Simulation summary

r²SCAN with spin–orbit coupling run on monoclinic C6H4Br2ClN (P21/c) finished: valence-band spin splitting = 0.00 meV, valence-band spin-splitting constant = 0.00 eV Å, spin splitting ΔCB = 0.00 meV, conduction-band spin-splitting coefficient α = 0.00 eV Å
r²SCAN with spin–orbit coupling run on triclinic C17H13ClN2O (P-1) finished: valence-band spin splitting = 0.00 meV, valence-band spin-splitting constant = 0.00 eV Å, spin splitting ΔCB = 0.00 meV, conduction-band spin-splitting coefficient α = 0.00 eV Å
r²SCAN with spin–orbit coupling run on monoclinic C8H5F (P21/c) finished: valence-band spin splitting = 0.00 meV, valence-band spin-splitting constant = 0.00 eV Å, spin splitting ΔCB = 0.00 meV, conduction-band spin-splitting coefficient α = 0.00 eV Å
r²SCAN with spin–orbit coupling run on trigonal ZnLa6Ge2S14 (P3) finished: valence-band spin splitting = 0.00 meV, spin splitting ΔCB = 2 meV